First-principles data

HSE06 on r2SCAN geometries predicts that an O atom (bonded to 3 In and 1 Zn; 3.84 Å from the defect) at an O vacancy (charge 0; the missing O was bonded to 2 In and 1 Ga; nearest metals Ga at 1.2 Å, In at 1.8 Å, In at 2.6 Å, Ga at 3.3 Å and Zn at 3.6 Å) in low-density amorphous InGaZnO₄ (5.53 g/cm³) (remark: such values missed their lab check; a learned potential made the glass) has a quadrupole coupling C_Q of ¹⁷O of 2.65 MHz.